{"formula": "SnPbSrBr6", "sg": "P42nm", "xc": "r²SCAN+rVV10", "computed E_g^dir [eV]": 3.07, "computed band-gap energy (incl. SOC) [eV]": 2.41}
{"formula": "Hg2RuBr8", "sg": "P-1", "xc": "r²SCAN+rVV10", "formation energy relative to the convex hull [meV/atom]": 19, "cohesive energy (E_coh) [eV atom⁻¹]": 2.25, "theoretical density [g/cc]": 5.76, "formation energy with SOC [eV atom⁻¹]": -0.429}
{"formula": "GaZn2Ca3", "sg": "P4/mmm", "xc": "DFT (r2SCAN)", "nearest-neighbour Ca–Zn distance [Å]": 3.15, "nearest-neighbour Ca–Ga distance [Å]": 3.16}
{"formula": "Au2SbTe", "sg": "R-3m", "xc": "DFT (r2SCAN)", "principal component of the electric field gradient at the antimony site [×10²¹ V/m²]": -3.16, "Sb quadrupolar asymmetry parameter η_Q": 0.00, "Sb NQCC (absolute value) [MHz]": 41.5, "highest-frequency Sb NQR line [MHz]": 12.4, "principal component of the electric field gradient at the tellurium site [×10²¹ V/m²]": 12.6, "Te quadrupolar asymmetry parameter η_Q": 0.00}
{"formula": "CeCs2Br2Cl4", "sg": "I4/mmm", "xc": "r²SCAN+rVV10", "atomic volume [Å³/atom]": 33.8}
{"formula": "LaTeF", "sg": "P63/mmc", "xc": "DFT (r2SCAN)", "ratio of bulk to shear moduli (K/G)": 1.82, "speed of sound (longitudinal) [km s⁻¹]": 4.41, "shear wave velocity [km s⁻¹]": 2.48, "average speed of sound [km s⁻¹]": 2.76, "θ_Debye [K]": 284, "amorphous limit of the lattice thermal conductivity [W/(m·K)]": 0.62}
{"formula": "YCrFeSi2", "sg": "I-4m2", "xc": "DFT (r2SCAN)", "principal component of the electric field gradient at the yttrium site [×10²¹ V/m²]": -4.41, "Y quadrupolar asymmetry parameter η_Q": 0.00, "principal component of the electric field gradient at the chromium site [×10²¹ V/m²]": 0.63, "Cr quadrupolar asymmetry parameter η_Q": 0.00, "Cr NQCC (absolute value) [MHz]": 2.30, "highest-frequency Cr NQR line [MHz]": 1.15}
{"formula": "Zn3AuY3", "sg": "Imm2", "xc": "DFT (r2SCAN)", "resistivity × MFP, worst axis [×10⁻¹⁶ Ω m²]": 46.9, "degree of transport spin polarisation [%]": 9}
{"formula": "Sc3ZrCu8", "sg": "P3m1", "xc": "DFT (r2SCAN)", "atomic volume [Å³/atom]": 14.7}
{"formula": "CH7F5N6O2S", "sg": "P-1", "xc": "r²SCAN+rVV10", "C45 [GPa]": 3.4, "C46 [GPa]": -0.5, "C56 [GPa]": -2.4}
{"formula": "YTa2B6", "sg": "P6/mmm", "xc": "DFT (r2SCAN)", "average partial charge on yttrium by Bader partitioning [e]": 1.53, "average partial charge on tantalum by Bader partitioning [e]": 1.50, "average partial charge on boron by Bader partitioning [e]": -0.75}
{"formula": "C32H30N6O6V2", "sg": "P-1", "xc": "r²SCAN+rVV10 shifted to the HSE06 gap", "direct-transition absorption onset at α = 1 × 10⁴ cm⁻¹ [eV]": 2.94, "computed absorption onset relative to the band gap [eV]": 0.06, "direct-transition absorption onset at α = 10 × 10⁴ cm⁻¹ [eV]": 2.96, "direct-transition absorption coefficient α(589 nm) [per μm]": 0.00, "ideal solar cell efficiency for a 0.5 μm thick absorber with direct absorption only [%]": 4.0}